MnCr₂Mo₃B₄ (space group Amm2, No. 38) was studied in r²SCAN, where its theoretical density equals 7.95 g/cc, its E_hull (compound itself excluded from the hull) equals 59 meV atom⁻¹, its E_coh equals 5.57 eV atom⁻¹ and its density of states at the Fermi energy equals 0.44 per eV per atom.

PtMn₇N₂ (space group P4/mmm, No. 123) was studied in r²SCAN (remark: the magnetic order is undecided), where its maximum local magnetic moment equals 4.24 μ_B, its magnetisation μ0M equals 0.00 T, its absolute spin polarisation at the Fermi level equals 0.00 % and its magnetic energy difference ΔE = E_other − EFM (lowest-energy other order) equals -143 meV per magnetic atom.